DFT results

- hexagonal SrLaPd4In2 (No. 187): DFT-r2SCAN superconducting critical temperature Tc at μ* = 0.10 0.14 K, superconducting critical temperature Tc at μ* = 0.16 0.00 K
- L12 NbRu3: DFT-r2SCAN pressure coefficient of the highest-frequency mode 2.2 cm-1/GPa, −∂ln ν/∂ln V for the topmost phonon mode 3.23, smallest Gruneisen parameter of phonon modes at 50 cm-1 and above 2.7, elastic bulk modulus 287 GPa
- DyCuOSe (P4/nmm), electrons: r²SCAN with spin–orbit coupling maximum PF/τ at 300 K 2.1 ×10¹⁰ W/(m K² s), maximum PF/τ at 600 K 11 ×10¹⁰ W/(m K² s), maximum PF/τ at 900 K 33 ×10¹⁰ W/(m K² s)
- tetragonal La2Ni5C3 (No. 127), electrons: r²SCAN with spin–orbit coupling (remark: The undoped crystal's own electrons and holes change the coefficient by 10 μV/K or more up to 10²¹ per cm³ at 300 K, up to 10²¹ at 600 K and up to 10²¹ at 900 K, and the second set's often at heavier doping and lower temperature too. Those values, of which some even have their sign reversed, hang on the overlap, and on giving electrons and holes the same relaxation time. r2SCAN can close a real gap) thermopower S with 1e+18 carriers/cm³ at 600 K 39 μV/K, thermopower S with 1e+19 carriers/cm³ at 600 K 38 μV/K, thermopower S with 1e+20 carriers/cm³ at 600 K 32 μV/K, thermopower S with 1e+21 carriers/cm³ at 600 K -36 μV/K